Computed values

Crystal  Space group  Theory  Result
BaPtZn₂  Cmcm, orthorhombic  r2SCAN  mean Bader atomic volume of barium 28.4 Å3; mean Bader atomic volume of platinum 26.3 Å3; mean Bader atomic volume of zinc 19.4 Å3
Pt₆TaV  P4/mmm, tetragonal  r2SCAN  mean Bader atomic volume of tantalum 11.6 Å3; mean Bader atomic volume of vanadium 9.6 Å3; mean Bader atomic volume of platinum 16.9 Å3
GaPdZr₂  Amm2, orthorhombic  r2SCAN  mean Bader atomic volume of zirconium 15.9 Å3; mean Bader atomic volume of palladium 23.4 Å3; mean Bader atomic volume of gallium 21.2 Å3
F₆GePt  C2/m, monoclinic  r2SCAN+rVV10  mean Bader atomic volume of platinum 20.6 Å3; mean Bader atomic volume of germanium 5.5 Å3; mean Bader atomic volume of fluorine 12.6 Å3
VTeS  C2/m  r2SCAN+rVV10  mean Bader atomic volume of vanadium 10.0 Å3; mean Bader atomic volume of tellurium 31.4 Å3; mean Bader atomic volume of sulfur 23.8 Å3
Ba₂InO₆Sb  Fm3̄m, cubic  r2SCAN  mean Bader atomic volume of barium 21.9 Å3; mean Bader atomic volume of indium 10.9 Å3; mean Bader atomic volume of antimony 8.7 Å3; mean Bader atomic volume of oxygen 13.2 Å3
cubic O₃SrTi  -  r2SCAN  mean Bader atomic volume of strontium 15.5 Å3; mean Bader atomic volume of titanium 6.6 Å3; mean Bader atomic volume of oxygen 12.5 Å3
Ga₈Ni₃Sr₃  Immm, orthorhombic  r2SCAN  mean Bader atomic volume of strontium 18.6 Å3; mean Bader atomic volume of nickel 17.0 Å3; mean Bader atomic volume of gallium 20.5 Å3
F₈Hg₂Rh  P1̄, triclinic  r2SCAN  mean Bader atomic volume of mercury 17.1 Å3; mean Bader atomic volume of rhodium 10.5 Å3; mean Bader atomic volume of fluorine 13.5 Å3
AsGa₂Sc₅  Amm2, orthorhombic  r2SCAN  mean Bader atomic volume of scandium 14.0 Å3; mean Bader atomic volume of gallium 31.3 Å3; mean Bader atomic volume of arsenic 30.8 Å3
AsSeSm  P4/nmm, tetragonal  r2SCAN  mean Bader atomic volume of samarium 17.6 Å3; mean Bader atomic volume of arsenic 23.9 Å3; mean Bader atomic volume of selenium 28.4 Å3
Br₆CdRb₂Sn  R3̄, rhombohedral  r2SCAN+rVV10  mean Bader atomic volume of rubidium 31.0 Å3; mean Bader atomic volume of cadmium 16.9 Å3; mean Bader atomic volume of tin 22.4 Å3; mean Bader atomic volume of bromine 40.4 Å3
Hf₆NRu  P1̄, triclinic  r2SCAN  mean Bader atomic volume of hafnium 18.2 Å3; mean Bader atomic volume of ruthenium 28.2 Å3; mean Bader atomic volume of nitrogen 11.5 Å3
Cl₁₀Cs₃Np₂O  C2/m, monoclinic  r2SCAN+U  mean Bader atomic volume of cesium 39.0 Å3; mean Bader atomic volume of neptunium 17.5 Å3; mean Bader atomic volume of oxygen 17.5 Å3; mean Bader atomic volume of chlorine 34.9 Å3
AsGaPd₂  P2₁/c, monoclinic  r2SCAN  mean Bader atomic volume of palladium 17.1 Å3; mean Bader atomic volume of gallium 13.7 Å3; mean Bader atomic volume of arsenic 17.2 Å3
AgHf₂Mn  P4/mmm, tetragonal  r2SCAN  mean Bader atomic volume of hafnium 15.3 Å3; mean Bader atomic volume of manganese 17.5 Å3; mean Bader atomic volume of silver 22.4 Å3